Calculated properties

Formula & Symmetry & Case & Theory & Result \\
\hline
TiHfW$_{2}$O$_{8}$ & Pmmm & - & GGA-PBEsol & density of states within about 0.4 eV of the Fermi level 0.448 states/eV per atom \\
MoW & Cmmm & neutral hydrogen interstitial defect, 32-atom supercell & r²SCAN & density of states within about 0.4 eV of the Fermi level 0.515 states/eV per atom \\
Ti$_{3}$HfSi$_{4}$ & Pm & germanium incorporated on the silicon sublattice (site 4 of 4), Ge doping level: 6.25% & rev-vdW-DF2 & density of states within about 0.4 eV of the Fermi level 0.399 states/eV per atom \\
IrMo & R$\bar{3}$m & neutral iridium vacancy, 32-atom supercell & r2SCAN+SOC & density of states within about 0.4 eV of the Fermi level 0.801 states/eV per atom \\
PtSn$_{3}$Te$_{8}$ & P$\bar{3}$m1 & - & GGA-PBEsol & density of states within about 0.4 eV of the Fermi level 0.553 states/eV per atom \\
Ti2HfCN2 & P-3m1 & W substituting for Hf, 1 in 4 & vdW-DF & density of states within about 0.4 eV of the Fermi level 0.327 states/eV per atom \\
NbHf$_{3}$TiC$_{5}$ & Cm & neutral hafnium vacancy (site 3 of 3), 30-atom supercell & SCAN & density of states within about 0.4 eV of the Fermi level 0.318 states/eV per atom \\
SnAu & Cmcm & aluminum incorporated on the tin sublattice, biaxial ε$_{∥}$ = -1.5% on (11$\bar{2}$0), doping level 1/16 & optB88-vdW & density of states within about 0.4 eV of the Fermi level 0.353 states/eV per atom \\
WSiC$_{2}$ & P3m1 & scandium incorporated on the tungsten sublattice (site 1 of 3), Sc doping level: 8.33% & GGA-PBE & density of states within about 0.4 eV of the Fermi level 0.348 states/eV per atom \\
IrNbTa$_{2}$ & Fm$\bar{3}$m & palladium incorporated on the iridium sublattice, Pd doping level: 25% & LDA & density of states within about 0.4 eV of the Fermi level 0.662 states/eV per atom \\
NbTaC$_{2}$ & P$\bar{6}$m2 & - & PW91 & density of states within about 0.4 eV of the Fermi level 0.418 states/eV per atom \\
NbTa & P4/nmm & hafnium incorporated on the tantalum sublattice (next to 4 Nb and 4 Ta), Hf doping level: 25% & LDA+SOC & density of states within about 0.4 eV of the Fermi level 1.446 states/eV per atom \\
Hf$_{3}$O & R$\bar{3}$c & - & GGA-PBE & density of states within about 0.4 eV of the Fermi level 0.464 states/eV per atom \\
HfZrGe2S8 & P422 & - & optB88-vdW & density of states within about 0.4 eV of the Fermi level 0.084 states/eV per atom \\
Sn$_{3}$ZrHf$_{2}$Se$_{12}$ & - & sheet & GGA-PBE & density of states within about 0.4 eV of the Fermi level 0.220 states/eV per atom; energy of mixing from HfSnSe4 and ZrSnSe4 as such sheets 0.026 meV/atom \\
TiVSi4 & P2/c & - & LDA & density of states within about 0.4 eV of the Fermi level 0.392 states/eV per atom \\
alpha-Co & P6$_{3}$/mmc & substitutional iron atom, -3% equibiaxial strain parallel to (0001), Fe doping level 6.25% & r²SCAN & density of states within about 0.4 eV of the Fermi level 0.852 states/eV per atom; spin polarisation near the Fermi level -73.77 %; net spin moment of the cell 28.65 μB; largest spin moment on one atom 2.809 μB \\
GaInNAs & R3m & neutral indium antisite on the arsenic site, 28-atom supercell & GGA-PBE & density of states within about 0.4 eV of the Fermi level 0.166 states/eV per atom \\
TiRh$_{2}$Mn & Fm$\bar{3}$m & neutral manganese antisite on the rhodium site, 32-atom supercell & r²SCAN & density of states within about 0.4 eV of the Fermi level 0.346 states/eV per atom; spin polarisation near the Fermi level 21.56 %; net spin moment of the cell 38.66 μB; largest spin moment on one atom 3.926 μB \\
AlIrRuTi & P4mm & - & r2SCAN+rVV10 & density of states within about 0.4 eV of the Fermi level 0.398 states/eV per atom \\
WTi & Cmmm & hafnium incorporated on the titanium sublattice, Hf doping level: 12.5% & GGA-PBEsol & density of states within about 0.4 eV of the Fermi level 1.174 states/eV per atom \\
CsCl-type RuAl & - & niobium incorporated on the aluminum sublattice, Nb doping level: 25% & rev-vdW-DF2 & density of states within about 0.4 eV of the Fermi level 0.534 states/eV per atom \\
WIrO$_{5}$ & Amm2 & niobium incorporated on the tungsten sublattice, 1/4 substitution & revPBE & density of states within about 0.4 eV of the Fermi level 0.263 states/eV per atom \\
LiPt3CdZn3 & P-4m2 & Au substituting for Li, 1 in 4 & r2SCAN+SOC & density of states within about 0.4 eV of the Fermi level 0.327 states/eV per atom \\